NaS2 (space group I-42d), (110) surface, 6.9 Å film by PBE -> surface energy 0.23 J/m2
CdGePAs (space group R3m), (11-20) surface, 8.2 Å film by SevenNet-l3i5 (machine-learned potential) -> surface energy 0.35 J/m2
InGaSTe(100) (space group Pmn2_1), film 8.2 angstroms in thickness by PBEsol -> surface energy 0.22 J/m2
TiNiSi(110) (space group F-43m), film 5.9 angstroms in thickness by MACE-MPA-0+D3(BJ) (machine-learned potential) -> surface energy 2.66 J/m2
CoPt2Cu(110) (space group Pmmm), film 8.6 angstroms in thickness by r2SCAN (remark: doubtful: it includes the strain energy of another functional's geometry) -> surface energy 1.72 J/m2
NiAl2(001) (space group Immm), film 4.0 angstroms in thickness by r2SCAN (remark: doubtful: it includes the strain energy of another functional's geometry) -> surface energy 1.73 J/m2
α-LiAlO2 (space group R-3m), (11-20) surface, 5.6 Å film by PBE (remark: doubtful: it includes the strain energy of another functional's geometry) -> surface energy 1.99 J/m2
Li2MgZrO4(100) (space group I-4m2), film 6.3 angstroms in thickness by PBEsol -> surface energy 1.02 J/m2